At the HISS level, the Al5Pd6 (001) surface (Immm, orthorhombic) (19.3 Å film) shows a calculated band gap of 0.00 eV.

According to GGA-PBEsol, Ti2NbC3 (P-3m1, trigonal) has a calculated band gap of 0.00 eV.

According to r²SCAN, the (101) surface of Zr4NiGa (P4/mcc) (4.1 Å film) has a calculated band gap of 0.00 eV.

According to HISS, a thin (110)-oriented layer of MoO2 (about 10 Å thick, with S for the outermost O) has a calculated band gap of 0.00 eV.

At the HSE level, SnCd2GePSb3 (P1, triclinic) shows a calculated band gap of 0.32 eV.

At the HISS+SOC level, the Pb2Pt (100) surface (I4/mcm, tetragonal) (13.9 Å film) shows a calculated band gap of 0.00 eV.

According to GGA-PBEsol, BaSrCuSb (F-43m) has a calculated band gap of 0.22 eV.

According to HSE, the Sn3Nb2 (001) surface (Cmce, orthorhombic) (14.2 Å film) has a calculated band gap of 0.00 eV.